First-principles data

| Compound | System | Functional | Remark | Result |
|---|---|---|---|---|
| silanol-terminated SiO2 (α-cristobalite, (101) face) with 4.9 single ≡Si–OH sites per nm² | O atom (in BCl3HHfO2; bonded to H, B and Hf) of the adsorbed product of the step B-O-H* + HfCl4 → B-O-HfCl3* + HCl (earlier: BCl3 binds at O-H and loses Cl as HCl, then H2O replaces the grafted group's Cl with OH, releasing HCl (twice)), coverage 0.61 per nm² | r2SCAN ΔSCF on r2SCAN+rVV10 geometries | its lab check passed, but had no case like this; the product may have lower forms | BE(O 1s) relative to E_vac of the surface prior to adsorption (single-line experimental calibration) 539.48 eV; O 1s relative binding energy (substrate line set to zero) 1.51 eV; O 1s core-level shift excluding final-state screening, relative to the same line of the substrate 1.12 eV; final-state contribution to the O 1s core-level shift relative to the substrate peak 0.39 eV |
| clean monoclinic HfO2(001) slab | surface O atom (bonded to H and 2 Hf; donating an H bond to Cl; 0.1 Å above the adsorbate-free surface's top heavy atom) beside reacted HCl (split into Cl (on Hf) and H (on O)), coverage 0.95 per nm² | HSE06 ΔSCF on r2SCAN+rVV10 geometries | its lab check passed, but had no case like this; the surface is metastable, as it has a lower form; other products may be lower | BE(O 1s) relative to E_vac of the surface prior to adsorption (single-line experimental calibration) 537.51 eV; O 1s relative binding energy (substrate line set to zero) 1.47 eV |
| bare Cu(111) slab | O atom (in Cl3MoO; bonded to Mo, and to Cu of the surface) of reacted MoOCl4 (split into Cl3MoO (on Cu) and Cl (on Cu)), coverage 1.14 per nm² | PBEsol ΔSCF on r2SCAN+rVV10 geometries | its lab check passed, but had no case like this; other products may be lower | E_B(O 1s) (E_F = 0, calibrated to one experimental line) 530.82 eV |
| bare Rh(111) slab | O atom (bonded to 3 Rh of the surface) of the adsorbed product of the step OH* → O* + H* (earlier: OH is adsorbed alone), coverage 1.01 per nm² | RPBE ΔSCF on r2SCAN+rVV10 geometries | the product may have lower forms | E_B(O 1s) (E_F = 0, calibrated to one experimental line) 529.91 eV |
| orthorhombic Hf0.5Zr0.5O2 film between (001)-oriented tungsten electrodes, with 6.0 extra oxygen atoms per square nanometer | O atom (bonded to 2 Zr at 2.00 to 2.20 Å and 1 W at 2.23 Å; 2.0 Å into the orthorhombic Hf0.5Zr0.5O2 from the electrode's outer plane that the polarization points towards) in a stack | r2SCAN ΔSCF | atoms' shifts narrowly missed their lab check; one small model of the interface; the stack has a lower, rebuilt form; the oxide's binding energies are probably too high | E_B(O 1s) relative to E_F, calibrated to one measured peak 530.17 eV |
| NH2/NH-terminated a-Si3N4 (4.3 NH2 nm⁻², 4.3 NH nm⁻²) | O atom (in CO; bonded to C) of reacted CO (inserted into a surface Si-N bond), coverage 0.86 per nm² | HSE06 ΔSCF on r2SCAN+rVV10 geometries | its lab check passed, but had no case like this; one small patch, and a learned potential made the glass; the surface is metastable, as it has a lower form; other products may be lower | BE(O 1s) relative to E_vac of the surface prior to adsorption (single-line experimental calibration) 534.80 eV |
| bare RuAl(110) | O atom (in CO; bonded to C) of reacted COS (split into CO (on Ru) and S (on Al and Ru)), coverage 1.00 per nm² | r2SCAN ΔSCF on r2SCAN+rVV10 geometries | its lab check passed, but had no case like this; other products may be lower | E_B(O 1s) (E_F = 0, calibrated to one experimental line) 531.70 eV |
| clean amorphous InGaZnO4 surface | surface O atom (bonded to 2 Ga, and to Al of the adsorbate; 0.4 Å below the adsorbate-free surface's top heavy atom) beside intact adsorbed AlMe2Cl, coverage 0.86 per nm² | HSE06 ΔSCF on r2SCAN+rVV10 geometries | its lab check passed, but had no case like this; one small patch, and a learned potential made the glass; at best metastable, as a reacted form is lower | BE(O 1s) relative to E_vac of the surface prior to adsorption (single-line experimental calibration) 537.37 eV; O 1s relative binding energy (substrate line set to zero) 1.32 eV |
| bare Mo(110) slab | O atom (bonded to Ru, and to 3 Mo of the surface; one of 3 alike) of intact adsorbed RuO4, coverage 0.89 per nm² | r2SCAN ΔSCF on r2SCAN+rVV10 geometries | its lab check passed, but had no case like this; partly dissociated, with a bond stretched by over 18%; at best metastable, as a reacted form is lower | E_B(O 1s) (E_F = 0, calibrated to one experimental line) 530.86 eV |
| hydroxylated (0001) surface of α-Al2O3 with a bridging OH density of 15.3 nm⁻² | surface O atom (bonded to 2 Al, and to Hf of the adsorbate; accepting an H bond from O; level with the adsorbate-free surface's top heavy atom) beside the adsorbed product of the step O-H* + HfBr4 → O-HfBr3* + HBr, coverage 0.73 per nm² | r2SCAN ΔSCF on r2SCAN+rVV10 geometries | its lab check passed, but had no case like this; the product may have lower forms | BE(O 1s) relative to E_vac of the surface prior to adsorption (single-line experimental calibration) 534.15 eV; O 1s relative binding energy (substrate line set to zero) -0.09 eV; O 1s core-level shift excluding final-state screening, relative to the same line of the substrate 0.21 eV; final-state contribution to the O 1s core-level shift relative to the substrate peak -0.30 eV |
| bare (100)-oriented silicon surface with asymmetric dimers in a primitive (2×2) pattern | O atom (in C5O5W; bonded to C; O-C 1.15 Å; one of 3 alike) of reacted W(CO)6 (split into C5O5W (on Si) and CO (on Si)), coverage 0.85 per nm² | HSE06 ΔSCF on r2SCAN+rVV10 geometries | its lab check passed, but had no case like this; other products may be lower | BE(O 1s) relative to E_vac of the surface prior to adsorption (single-line experimental calibration) 538.27 eV |
| bare NiAl(110) surface | O atom (in CO; bonded to C) of reacted CO2 (split into O (on Al and Ni) and CO (on Ni)), coverage 1.08 per nm² | PBEsol ΔSCF on r2SCAN+rVV10 geometries | its lab check passed, but had no case like this; other products may be lower | E_B(O 1s) (E_F = 0, calibrated to one experimental line) 532.48 eV |